Calculations on missing O atom with F added, near the boundary of amorphous SiO2 on amorphous InGaZnO4 (model 2) (0.5 angstroms inside the InGaZnO4 (amorphous) from interface 2) with r2SCAN (remark: one site in one model; not checked against measurements) yield a binding energy (positive if bound) relative to a free F atom (charge +1 before and after) of 6.85 eV.

Calculations on N on O's site with added F near the interface of amorphous Al2O3 on amorphous InGaZnO4 (0.2 Å into the amorphous InGaZnO4 from interface 1) with HISS (remark: one site in one model; includes a wider rearrangement of the stack; not checked against measurements) yield a binding energy (positive if bound) relative to a free F atom (charge +2 before and after) of 3.52 eV and a binding energy (positive if bound) relative to a free F atom (charge +1 before and after) of 4.07 eV.

With HISS, we obtain for an O vacancy with added F near the interface of amorphous Al2O3 on amorphous InGaZn4O7 (0.4 Å into the amorphous Al2O3 from interface 2) (remark: one site in one model; a nearby site is lower; a lower state of another sort isn't counted; includes a wider rearrangement of the stack; an unsure charge correction; a lower structure may be missing; not checked against measurements) a binding energy (positive if bound) relative to a free F atom (Fermi level at the VBM of amorphous InGaZn4O7) of 2.15 eV, a binding energy (positive if bound) relative to a free F atom (Fermi level at mid-gap of amorphous InGaZn4O7) of 3.85 eV and a binding energy (positive if bound) relative to a free F atom (Fermi level at the CBM of amorphous InGaZn4O7) of 5.55 eV.

With HSE06, we obtain for a Si dangling bond (backed by three C) with added F near the interface of SiO2 on 4H-SiC(1-100) (0.4 Å into the 4H-SiC from interface 2) (remark: one site in one model; the site was built around H, so may be tight; a lower structure may be missing; not checked against measurements) a binding energy (positive if bound) relative to a free F atom (Fermi level at the VBM of 4H-SiC) of 3.77 eV, a binding energy (positive if bound) relative to a free F atom (Fermi level at mid-gap of 4H-SiC) of 5.34 eV and a binding energy (positive if bound) relative to a free F atom (Fermi level at the CBM of 4H-SiC) of 5.91 eV.